[B3PW91] PuAl2 (space group Fd-3m), neutral Al-on-Pu antisite, 24-atom cell (remark: doubtful: the moment doesn't fit the electron count, so bands are partly filled on this k-mesh): calculated highest occupied to lowest unoccupied eigenvalue gap = 0.000 eV, total magnetic moment per cell = 5.5 μB, highest spin moment of any atom = 5.392 μB
[B3LYP] GeSe2 (space group Fdd2): calculated widest band gap in the vicinity of the Fermi level = 2.857 eV, calculated highest occupied to lowest unoccupied eigenvalue gap = 2.857 eV [experimental value: GeSe2 (amorphous): optical gap = 2.25 eV]
[HSE06+D3(BJ)] Sb₄Te₃ (space group C2/m), P at the Te position (site 2 of 3), sublattice concentration 1/18 (remark: doubtful: it includes the strain energy of another functional's geometry): substitution energy = 0.74 eV
[DFT-LDA] Cu3SbTe4 (space group Pmn21), Sn substituting for Sb, 1 in 4 (remark: doubtful: it includes the strain energy of another functional's geometry): substitution energy = -0.74 eV
[r2SCAN+D3(BJ)] Nb₂WReSe₈ (space group Pmm2), Sb at the Se position (site 3 of 4), sublattice concentration 1/16: density of states within about 0.4 eV of the Fermi energy = 0.308 states/eV per atom, degree of spin polarisation around EF = -20.06 %, total magnetic moment per cell = 3.236 μB, highest spin moment of any atom = 0.475 μB
[r2SCAN+SOC] Mg₂TiIr₅B₂ (space group P4/mbm), Pt at the Ir position (4-fold site), sublattice concentration 1/20 (remark: doubtful: it includes the strain energy of another functional's geometry): substitution energy = 0.14 eV
[GGA-PBEsol] indium monobismuthide (space group P4/nmm), Si at the Bi position, x_Si = 6.25%: density of states within about 0.4 eV of the Fermi energy = 0.377 states/eV per atom
[r²SCAN] Zr2MoN3 (space group C2/m), neutral Mo vacancy, 36-atom cell: density of states within about 0.4 eV of the Fermi energy = 0.305 states/eV per atom